Simulation summary

compound & symmetry & experiment & method & remark & computed band gap [eV] \\
\hline
CuRhTe4 & P2/m & - & HSE06 & - & 0.00 \\
vacancy-ordered double perovskite Rb2HfCl6 & Fm-3m & - & HSE06 & - & 5.41 \\
C2 Na2 O6 Pb1 & R-3 & - & HSE06 & - & 4.73 \\
RbBeF3 & P212121 & - & r²SCAN & - & 7.74 \\
B1 La1 O5 Te1 & Pbca & - & HSE06 & - & 5.37 \\
CuMg9O10 & C2/m & - & HSE06 & - & 3.16 \\
Cs3 In1 S3 & C2/m & - & HSE06 & - & 3.49 \\
C3H8ON2 & P2_12_12 & - & HSE06 & - & 6.22 \\
Ba1 H4 Mg1 Ni1 & P2_13 & - & HSE06 & - & 2.45 \\
H3 O3 Yb1 & R-3 & - & HSE06 & - & 5.22 \\
As2 Ca1 Cd1 Na2 & Pmc2_1 & - & r²SCAN & - & 0.70 \\
As1 Ca1 H1 O5 Zn1 & P2_12_12_1 & - & HSE06 & - & 4.87 \\
Ga2 Ge1 Na2 S6 & Fdd2 & band gap = 3.1 eV (orthorhombic) & HSE06 & - & 3.86 \\
Ba2Au3InBi4 & P-4m2 & - & r2SCAN+rVV10 & - & 0.00 \\
Ni1 Pt1 & Cmmm & Pt0.5Ni0.5 (alloy, disordered fcc, Fm-3m): band gap = 0 eV (a metal, no gap) & HSE06 & - & 0.00 \\
Cs1 Fe1 Se3 U1 & Cmcm & - & r2SCAN+rVV10 & - & 0.00 \\
Br12 Pm7 Rh1 & R-3 & - & r2SCAN+rVV10 & 4f levels left out & 0.00 \\
Al1 Cu1 Rh2 & Fm-3m & - & r²SCAN & - & 0.00 \\
Na2Zn2TeO6 & C2/m & - & HSE06 & - & 3.89 \\
S4 Y5 & R-3m & - & HSE06 & - & 0.00 \\
SrSc2(SeO3)4 & P-1 & - & HSE06 & - & 5.63 \\
Cl4 F2 Ge1 K2 & C2/m & - & HSE06 & - & 4.56 \\
Gd1 Na9 S12 Si4 & C2 & - & HSE06 & - & 3.43 \\
Np1 Rb4 Se5 & I4 & - & HSE06 & - & 0.38 \\